When Ti substituting for Ge in thortveitite-type scandium digermanate [C2/m] (site fraction 1/6) is calculated with DFT-r2SCAN, the theoretical largest spacing between adjacent energy levels near the Fermi level is 4.830 eV and the theoretical energy of the lowest unoccupied state relative to the highest occupied state is 4.830 eV. We ran PET-MAD-S 1.6 (machine-learned potential) on the neutral Ag vacancy in LaAg3Zn2 [P6/mmm] (36-atom host supercell, chemical potentials taken from the elemental phases) and found that its E_form is 0.99 eV. We ran DFT-r2SCAN on Au substituting for V in α-V2O5 [Pmmn] (1 in 8) and found that its total spin moment per cell is 2 μB and its maximum spin magnetic moment on a single atom is 1.035 μB. We ran DFT-HSE06 on a (11-20) film of V2IrC (with a thickness of about 7 Å, orientation given in the ordered crystal's own axes) and found that its work function is 4.09 eV. When the (010) surface of SrBiO2Br [P21/m] (8.5 Å film) is calculated with r2SCAN+D3(BJ)-ATM, the electron affinity χ is 2.28 eV. We ran MACE-MPA-0 (machine-learned potential) on Zn substituting for Al in TiRuRhAl [F-43m] (1 in 8) and found that its substitution energy E_sub is 1.34 eV. When ordered AgInTe0.25Se1.75 [P1] is calculated with DFT (LDA) (remark: doubtful: it includes the strain energy of another functional's geometry), the E_form is -0.22 eV atom⁻¹. When a neutral Ag-on-Ca antisite defect in Sr2CaAg2 [P4/mbm] (30 atoms per supercell) is calculated with AM05, the density of electronic states g(E) within roughly 0.4 eV on either side of the Fermi level is 0.629 states/eV per atom.